crystal	space group	system	theory	result
ceria (CeO2)	-	Ag incorporated on the Ce sublattice	r2SCAN	distance from the Ag atom to its nearest neighbour, O (charge +4) 1.95 Å; displacement of the Ag atom from the lattice site (charge +4) 0.88 Å; distance from the Ag atom to its nearest neighbour, O (charge -1) 1.98 Å; displacement of the Ag atom from the lattice site (charge -1) 1.03 Å
ferroelectric LiNbO3	R3c	Ag on Nb's site	HSE06	distance from the Ag atom to its nearest neighbour, O (charge +6) 1.92 Å; displacement of the Ag atom from the lattice site (charge +6) 0.40 Å; distance from the Ag atom to its nearest neighbour, O (charge +5) 1.93 Å; displacement of the Ag atom from the lattice site (charge +5) 0.41 Å; distance from the Ag atom to its nearest neighbour, O (charge +4) 1.95 Å; displacement of the Ag atom from the lattice site (charge +4) 0.36 Å